Calculated properties

Calculations on Fe3NiAs4 (Pm) with DFT (PBE) yield a cell volume per atom of 13.5 Å3/atom.